Calculated properties

MgCdSTe (P3m1) | PW91 | frequency of the lowest Γ-point optical mode (negative values denote imaginary frequencies) 40.74 cm^-1
Sc2Co2Ni (#64) | DFT (PBE) | heat of formation -0.32 eV/atom
In3GaSe3S (P3m1), +2.4% biaxial strain in the (0001) plane | PET-OMAD-S+D3(BJ) (machine-learned potential) | energy difference ΔE with respect to the unstrained lattice 8.002 meV/atom | average in-plane stress (σxx + σyy)/2 (tensile > 0) 2.007 GPa
KLiNb2O6 (#146) | DFT (PBEsol) | electron effective mass m* 0.97 m0
SnGeSiO6 (#3) | DFT (PBEsol) | heat of formation -1.71 eV/atom
Ga2B3N4P (#160) | PET-OMat-S (machine-learned potential) (remark: doubtful: it includes the strain energy of another functional's geometry) | heat of formation -0.51 eV/atom
HfTiNb2N4 (#10), +2% uniaxial deformation along [010], cell otherwise fixed | DFT (PBEsol) | DOS within ~0.2 eV of EF 0.406 states/eV per atom | energy difference ΔE with respect to the unstrained lattice 6.388 meV/atom | tension-positive uniaxial stress 9.988 GPa
HgBr2, isolated sheet | DFT (r2SCAN) | calculated lowest direct bandgap 2.587 eV